| Formula | Method | Remark | Result |
|---|---|---|---|
| cubic LaNi2 (111)/hexagonal TiB2 (0001) | r2SCAN+rVV10 | - | ideal work of separation (W_sep) 4.68 J m-2; closest atomic contact across the interface 2.17 Å; contact potential difference (CPD) -2.88 eV |
| Fd-3m TiW(100) [bcc (100)] on Pbam Y4C5(010) | r2SCAN+rVV10 | - | ideal work of separation (W_sep) 3.83 J m-2; closest atomic contact across the interface 1.98 Å; contact potential difference (CPD) 1.01 eV |
| junction between InGaP (18.75% In) and Al0.4375Ga0.5625As0.5625P0.4375 on GaAs(001) | HSE06 + SOC | - | conduction-band edge of the second layer above that of the first layer -0.00677 eV; valence-band edge of the first layer above that of the second layer 0.0225 eV; calculated energy gap of the first layer 1.85 eV; calculated energy gap of the second layer 1.86 eV |
| P6/mmm YGa2(10-11) on P63/mmc K3Bi(0001), fit 2 | r2SCAN+rVV10 | - | closest atomic contact across the interface 3.17 Å; interface dipole Δ 2.16 eV |
| P-3m1 MgAl2C2(10-11) on I-42d CuGaSe2(110) | r2SCAN+rVV10 with HSE06 band edges | - | valence-band edge of the film above that of the substrate 0.113 eV; conduction-band edge of the film above that of the substrate 1.28 eV |
| rhombohedral CdCN2 (11-20)/cubic CdTe (110) | r2SCAN+rVV10 | - | ideal work of separation (W_sep) 0.483 J m-2; closest atomic contact across the interface 2.23 Å; interface dipole Δ -0.494 eV |
| R-3m B6P(01-12) on P63/mmc MoTe2(0001), fit 2 | r2SCAN+rVV10 | - | ideal work of separation (W_sep) 0.500 J m-2; closest atomic contact across the interface 2.42 Å; interface dipole Δ 0.114 eV |
| Th3P4-type Th3Sb4 (110)/cubic Ca3BiN (110) | r2SCAN+rVV10 | - | ideal work of separation (W_sep) 1.28 J m-2; closest atomic contact across the interface 2.12 Å; interface dipole Δ 2.87 eV |
| zinc-blende BeTe (110)/hexagonal ZnO (11-20) | r2SCAN+rVV10 | - | ideal work of separation (W_sep) 1.20 J m-2; closest atomic contact across the interface 1.48 Å; interface dipole Δ 0.467 eV |
| Pt (111) in contact with CaTiO3 (001) | r2SCAN+rVV10 | - | equilibrium interfacial distance d0 1.99 Å |
| bilayer with Mg(OH)2 on top of MoSSe | HSE06 with r2SCAN's spin-orbit shift | - | calculated energy gap of the bottom layer 1.94 eV; calculated energy gap of the top layer 4.69 eV |
| tetragonal WSi2 (001)/hexagonal WS2 (0001) | r2SCAN+rVV10 with HSE06 band edges | this method failed a lab check: a barrier's change between two metals on one substrate | n-type Schottky barrier height 0.744 eV; p-type Schottky barrier height 0.760 eV |